Relaxed structures from a DFT study of atomic H adsorbed on Mo(110) precovered with 3.6 PF3 per nm²

They can include metastable forms and reference structures, such as a clean host or a free molecule. Learned potentials proposed many of the starting structures, and made any amorphous part.

A slab (F12HMo64P4), relaxed in rev-vdW-DF2 with the first 32 atoms held:
81
Lattice="10.9074 0 0 -3.6358 10.2836 0 0 0 22.5" pbc="T T F"
Mo 0 0 6
Mo 2.727 0 6
Mo 5.454 0 6
Mo 8.181 0 6
Mo -0.909 2.571 6
Mo 1.818 2.571 6
Mo 4.545 2.571 6
Mo 7.272 2.571 6
Mo -1.818 5.142 6
Mo 0.909 5.142 6
Mo 3.636 5.142 6
Mo 6.363 5.142 6
Mo -2.727 7.713 6
Mo 0 7.713 6
Mo 2.727 7.713 6
Mo 5.454 7.713 6
Mo 0.909 1.285 8.226
Mo 3.636 1.285 8.226
Mo 6.363 1.285 8.226
Mo 9.089 1.285 8.226
Mo 0 3.856 8.226
Mo 2.727 3.856 8.226
Mo 5.454 3.856 8.226
Mo 8.181 3.856 8.226
Mo -0.909 6.427 8.226
Mo 1.818 6.427 8.226
Mo 4.545 6.427 8.226
Mo 7.272 6.427 8.226
Mo -1.818 8.998 8.226
Mo 0.909 8.998 8.226
Mo 3.636 8.998 8.226
Mo 6.363 8.998 8.226
Mo 5.465 0.019 10.448
Mo -0.9 2.591 10.441
Mo 3.633 5.166 10.444
Mo -2.714 7.732 10.431
Mo 10.897 0.003 10.483
Mo 1.818 2.546 10.456
Mo 4.536 2.572 10.473
Mo 7.282 2.576 10.473
Mo 0.921 5.139 10.477
Mo 6.347 5.13 10.453
Mo 9.081 5.144 10.483
Mo 0.001 7.691 10.452
Mo 2.722 7.712 10.482
Mo 5.459 7.71 10.481
Mo -0.896 10.28 10.48
Mo 4.544 10.269 10.462
Mo 0.906 1.251 12.576
Mo 6.324 1.296 12.599
Mo -0.003 3.821 12.624
Mo 2.704 3.831 12.64
Mo 5.476 3.83 12.586
Mo 8.156 3.857 12.629
Mo -0.935 6.411 12.607
Mo 4.505 6.422 12.618
Mo 7.268 6.412 12.646
Mo -1.821 8.973 12.603
Mo 3.642 9.003 12.626
Mo 6.4 9.005 12.614
Mo 9.042 1.23 12.74
Mo 3.67 1.251 12.67
Mo 1.804 6.382 12.65
Mo 0.866 8.954 12.655
H 9.464 2.901 13.717
P 8.39 0.441 14.829
P 0.791 8.134 14.838
P 2.891 3.162 14.868
P 6.512 6.443 14.851
F 4.029 9.247 15.038
F 3.413 1.621 15.146
F 4.873 6.478 15.071
F 1.714 6.832 15.229
F -0.536 7.53 15.506
F 7.293 1.216 15.698
F 1.645 3.046 15.846
F 3.881 3.831 15.907
F 6.749 5.249 15.867
F 6.81 7.617 15.874
F 9.413 0.243 16.028
F 1.232 9.002 16.087

A slab (F12HMo64P4), relaxed in rev-vdW-DF2 with the first 32 atoms held:
81
Lattice="10.9074 0 0 -3.6358 10.2836 0 0 0 22.5" pbc="T T F"
Mo 0 0 6
Mo 2.727 0 6
Mo 5.454 0 6
Mo 8.181 0 6
Mo -0.909 2.571 6
Mo 1.818 2.571 6
Mo 4.545 2.571 6
Mo 7.272 2.571 6
Mo -1.818 5.142 6
Mo 0.909 5.142 6
Mo 3.636 5.142 6
Mo 6.363 5.142 6
Mo -2.727 7.713 6
Mo 0 7.713 6
Mo 2.727 7.713 6
Mo 5.454 7.713 6
Mo 0.909 1.285 8.226
Mo 3.636 1.285 8.226
Mo 6.363 1.285 8.226
Mo 9.089 1.285 8.226
Mo 0 3.856 8.226
Mo 2.727 3.856 8.226
Mo 5.454 3.856 8.226
Mo 8.181 3.856 8.226
Mo -0.909 6.427 8.226
Mo 1.818 6.427 8.226
Mo 4.545 6.427 8.226
Mo 7.272 6.427 8.226
Mo -1.818 8.998 8.226
Mo 0.909 8.998 8.226
Mo 3.636 8.998 8.226
Mo 6.363 8.998 8.226
Mo 2.735 0.014 10.444
Mo 8.187 0.024 10.442
Mo 0.919 5.16 10.442
Mo 6.369 5.164 10.447
Mo 1.809 2.578 10.481
Mo 4.544 2.554 10.457
Mo 7.26 2.572 10.471
Mo 9.995 2.555 10.453
Mo -1.806 5.134 10.488
Mo 3.65 5.133 10.485
Mo -0.004 7.723 10.468
Mo 2.72 7.697 10.454
Mo 5.438 7.724 10.478
Mo 8.17 7.697 10.451
Mo -3.621 10.274 10.484
Mo 1.83 10.277 10.484
Mo 0.922 1.256 12.645
Mo 3.615 1.278 12.581
Mo 9.071 1.297 12.578
Mo 2.731 3.849 12.617
Mo 8.2 3.844 12.63
Mo -0.898 6.394 12.646
Mo 1.774 6.417 12.579
Mo 7.23 6.438 12.599
Mo 0.903 8.98 12.616
Mo 6.371 8.989 12.612
Mo 6.385 1.263 12.652
Mo 0.017 3.827 12.666
Mo 5.423 3.827 12.664
Mo 4.565 6.396 12.651
Mo -1.816 8.995 12.662
Mo 3.614 8.98 12.655
H 8.501 5.53 13.713
P 5.517 3.115 14.888
P 0.229 3.268 14.932
P 3.808 8.349 14.899
P -1.636 8.797 15.011
F 6.233 1.674 15.215
F 4.333 6.835 15.232
F 0.744 1.779 15.325
F 4.216 2.8 15.747
F -1.052 7.47 15.677
F -0.749 9.825 15.832
F -1.025 3.249 15.905
F 1.215 4.042 15.901
F 2.556 8.275 15.871
F -2.935 8.883 15.919
F 4.79 9.078 15.907
F 6.296 3.922 16.005

A slab (F12HMo64P4), relaxed in rev-vdW-DF2 with the first 32 atoms held:
81
Lattice="10.9074 0 0 -3.6358 10.2836 0 0 0 22.5" pbc="T T F"
Mo 0 0 6
Mo 2.727 0 6
Mo 5.454 0 6
Mo 8.181 0 6
Mo -0.909 2.571 6
Mo 1.818 2.571 6
Mo 4.545 2.571 6
Mo 7.272 2.571 6
Mo -1.818 5.142 6
Mo 0.909 5.142 6
Mo 3.636 5.142 6
Mo 6.363 5.142 6
Mo -2.727 7.713 6
Mo 0 7.713 6
Mo 2.727 7.713 6
Mo 5.454 7.713 6
Mo 0.909 1.285 8.226
Mo 3.636 1.285 8.226
Mo 6.363 1.285 8.226
Mo 9.089 1.285 8.226
Mo 0 3.856 8.226
Mo 2.727 3.856 8.226
Mo 5.454 3.856 8.226
Mo 8.181 3.856 8.226
Mo -0.909 6.427 8.226
Mo 1.818 6.427 8.226
Mo 4.545 6.427 8.226
Mo 7.272 6.427 8.226
Mo -1.818 8.998 8.226
Mo 0.909 8.998 8.226
Mo 3.636 8.998 8.226
Mo 6.363 8.998 8.226
Mo 0.017 0.01 10.445
Mo 0.924 5.161 10.442
Mo 6.377 5.161 10.444
Mo -0.008 7.7 10.433
Mo 5.434 7.702 10.437
Mo 5.469 0.011 10.451
Mo 8.18 -0.001 10.479
Mo 1.814 2.575 10.477
Mo 4.54 2.554 10.458
Mo 7.265 2.572 10.473
Mo 9.989 2.554 10.457
Mo -1.811 5.136 10.484
Mo 3.643 5.136 10.478
Mo 2.723 7.717 10.475
Mo 8.177 7.715 10.481
Mo -0.905 10.276 10.477
Mo 0.928 1.25 12.635
Mo 3.62 1.293 12.59
Mo 6.391 1.265 12.636
Mo 9.076 1.304 12.594
Mo 2.74 3.856 12.627
Mo 8.207 3.853 12.636
Mo -0.899 6.406 12.63
Mo 1.794 6.418 12.6
Mo 4.548 6.426 12.608
Mo 7.242 6.438 12.616
Mo -1.822 8.985 12.618
Mo 0.909 8.979 12.649
Mo 3.637 8.983 12.626
Mo 6.358 8.988 12.648
Mo 0.018 3.836 12.653
Mo 5.425 3.859 12.651
H 8.519 5.561 13.737
P 0.323 3.2 14.881
P 5.715 3.218 14.881
P 0.799 9.043 15.009
P 6.327 8.975 15.011
F 6.305 1.704 15.149
F 0.877 1.676 15.155
F 3.769 0.001 15.752
F 5.6 7.806 15.802
F 0.035 7.908 15.814
F 7.696 8.936 15.819
F 5.679 10.183 15.818
F -0.875 3.091 15.911
F 4.507 3.066 15.894
F 1.355 3.903 15.858
F 6.713 3.938 15.877
F 2.137 9.022 15.866

A slab (F12HMo64P4), relaxed in rev-vdW-DF2 with the first 32 atoms held:
81
Lattice="10.9074 0 0 -3.6358 10.2836 0 0 0 22.5" pbc="T T F"
Mo 0 0 6
Mo 2.727 0 6
Mo 5.454 0 6
Mo 8.181 0 6
Mo -0.909 2.571 6
Mo 1.818 2.571 6
Mo 4.545 2.571 6
Mo 7.272 2.571 6
Mo -1.818 5.142 6
Mo 0.909 5.142 6
Mo 3.636 5.142 6
Mo 6.363 5.142 6
Mo -2.727 7.713 6
Mo 0 7.713 6
Mo 2.727 7.713 6
Mo 5.454 7.713 6
Mo 0.909 1.285 8.226
Mo 3.636 1.285 8.226
Mo 6.363 1.285 8.226
Mo 9.089 1.285 8.226
Mo 0 3.856 8.226
Mo 2.727 3.856 8.226
Mo 5.454 3.856 8.226
Mo 8.181 3.856 8.226
Mo -0.909 6.427 8.226
Mo 1.818 6.427 8.226
Mo 4.545 6.427 8.226
Mo 7.272 6.427 8.226
Mo -1.818 8.998 8.226
Mo 0.909 8.998 8.226
Mo 3.636 8.998 8.226
Mo 6.363 8.998 8.226
Mo 4.537 2.549 10.434
Mo 0.924 5.162 10.436
Mo -0.018 7.704 10.434
Mo 5.428 7.704 10.447
Mo 0.022 0.01 10.46
Mo 5.473 0.01 10.451
Mo 1.816 2.575 10.483
Mo 7.268 2.571 10.471
Mo 9.982 2.558 10.458
Mo -1.816 5.137 10.475
Mo 3.645 5.129 10.479
Mo 6.374 5.155 10.463
Mo 2.724 7.721 10.478
Mo 8.171 7.72 10.482
Mo -0.901 10.272 10.48
Mo 4.553 10.28 10.486
Mo 0.921 1.282 12.606
Mo 3.664 1.289 12.596
Mo 6.361 1.304 12.604
Mo 9.077 1.305 12.61
Mo 2.724 3.845 12.602
Mo -0.906 6.417 12.617
Mo 1.788 6.399 12.587
Mo 7.271 6.421 12.607
Mo 4.522 6.452 12.617
Mo 6.368 9.008 12.649
Mo -0.003 3.843 12.656
Mo 5.47 3.848 12.656
Mo 8.196 3.846 12.666
Mo -1.794 8.986 12.657
Mo 0.911 9.005 12.652
Mo 3.657 9.006 12.659
H 8.529 5.557 13.745
P 0.144 3.192 14.897
P 4.989 4.467 14.853
P 7.048 8.837 14.877
P 1.602 8.888 14.877
F 4.493 6.015 15.118
F -2.258 9.04 15.179
F 3.217 8.97 15.182
F 0.994 1.857 15.277
F 9.762 2.776 15.734
F 3.826 3.803 15.712
F 6.919 7.501 15.727
F 1.356 7.61 15.789
F 0.798 4.114 16.006
F 6.079 4.481 16
F 6.556 9.819 16.016
F 1.212 9.974 15.965

A slab (F12HMo64P4), relaxed in rev-vdW-DF2 with the first 32 atoms held:
81
Lattice="10.9074 0 0 -3.6358 10.2836 0 0 0 22.5" pbc="T T F"
Mo 0 0 6
Mo 2.727 0 6
Mo 5.454 0 6
Mo 8.181 0 6
Mo -0.909 2.571 6
Mo 1.818 2.571 6
Mo 4.545 2.571 6
Mo 7.272 2.571 6
Mo -1.818 5.142 6
Mo 0.909 5.142 6
Mo 3.636 5.142 6
Mo 6.363 5.142 6
Mo -2.727 7.713 6
Mo 0 7.713 6
Mo 2.727 7.713 6
Mo 5.454 7.713 6
Mo 0.909 1.285 8.226
Mo 3.636 1.285 8.226
Mo 6.363 1.285 8.226
Mo 9.089 1.285 8.226
Mo 0 3.856 8.226
Mo 2.727 3.856 8.226
Mo 5.454 3.856 8.226
Mo 8.181 3.856 8.226
Mo -0.909 6.427 8.226
Mo 1.818 6.427 8.226
Mo 4.545 6.427 8.226
Mo 7.272 6.427 8.226
Mo -1.818 8.998 8.226
Mo 0.909 8.998 8.226
Mo 3.636 8.998 8.226
Mo 6.363 8.998 8.226
Mo 4.544 2.549 10.45
Mo 9.085 5.119 10.439
Mo 6.37 5.162 10.449
Mo 2.716 7.698 10.446
Mo 7.252 10.269 10.447
Mo 2.721 0.001 10.48
Mo 8.184 0.025 10.456
Mo -0.896 2.567 10.48
Mo 1.829 2.587 10.457
Mo 7.271 2.566 10.475
Mo 0.899 5.138 10.48
Mo 3.65 5.138 10.478
Mo -2.718 7.707 10.476
Mo 0.009 7.721 10.46
Mo 5.436 7.718 10.475
Mo 1.821 10.282 10.474
Mo 0.902 1.298 12.648
Mo 3.672 1.269 12.621
Mo 6.359 1.307 12.627
Mo 5.477 3.838 12.645
Mo 0.023 3.862 12.628
Mo 2.702 3.869 12.602
Mo 8.222 3.863 12.612
Mo 1.859 6.432 12.601
Mo 7.269 6.447 12.585
Mo 4.54 6.461 12.63
Mo -1.847 8.984 12.61
Mo 0.907 8.994 12.632
Mo 6.378 8.989 12.589
Mo 9.087 1.299 12.656
Mo -0.877 6.468 12.738
Mo 3.664 9.074 12.668
H 8.576 5.552 13.707
P 1.628 1.02 14.846
P 4.77 4.392 14.79
P 0.034 7.122 14.766
P 4.35 9.697 14.804
F 0.567 8.667 15.046
F 8.666 0.91 15.069
F 3.242 1.163 15.133
F 4.672 5.965 15.213
F 3.26 4.044 15.266
F 1.406 6.469 15.343
F 5.515 8.936 15.605
F -2.168 9.94 15.654
F 1.192 1.978 16.029
F 3.359 9.803 16.042
F 5.466 3.92 16.13
F -0.758 7.021 16.136
